Calculated properties

| Formula | System | Functional | Remark | Result |
|---|---|---|---|---|
| substrate-free ZrO$_{2}$ film with a thickness of 8 cation layers, cut parallel to the (111) plane of the polar Pca21 crystal | polar axis c, with 1 × (F⁻ added on the positive face and O replaced by F on the negative face) per 46 Å² cell | LDA on r²SCAN+rVV10 geometries | not checked against measurements | surface energy γ (mean of both faces, relative to the crystal and free HF and H2O at 0 K) 0.96 J m⁻²; E$_{form}$ referenced to monoclinic P21/c bulk and free molecular HF and H$_{2}$O at 0 K 210.7 meV per cation; energy of the uncleaved crystal above the bulk monoclinic phase (space group P21/c) 40.1 meV per cation; energy change relative to the clean slab per surface charge pair added, with HF uptake and H$_{2}$O release (negative if favourable) -3.834 eV; vacuum level of the positively polarized surface relative to the negatively polarized surface 0.23 eV |
| substrate-free HfO$_{2}$ film 12 cation layers thick, cut parallel to the (110) plane of the tetragonal P42/nmc crystal | indexed on a 3.6 × 3.6 × 5.2 Å cell, bare | LDA on r²SCAN+rVV10 geometries | not checked against measurements; it may have no barrier to the lower form; only metastable | surface energy γ (mean of both faces) 2.07 J m⁻²; energy with respect to the bulk monoclinic (P21/c) phase 394.9 meV per cation; size of the vacuum-level shift from one face to the other 0.01 eV |
| substrate-free Hf$_{0.5}$Zr$_{0.5}$O$_{2}$ film with a thickness of 8 cation layers, cut parallel to the (111) plane of the polar Pca21 crystal | polar axis c, Hf and Zr in alternate planes, with 4 H2O taken up on each face and 1 × (H⁺ taken off on the positive face and H⁺ added on the negative face) per 45 Å² cell | PBEsol on r²SCAN+rVV10 geometries | not checked against measurements | surface energy γ (mean of both faces, relative to the crystal and free H2O at 0 K) -0.40 J m⁻²; total energy referenced to the bulk monoclinic (P21/c) crystal and isolated H$_{2}$O molecules at T = 0 K -15.1 meV per cation; energy of the uncleaved crystal above the bulk monoclinic phase (space group P21/c) 55.2 meV per cation; H$_{2}$O adsorption energy per cell relative to the bare film (negative = favorable) -10.403 eV |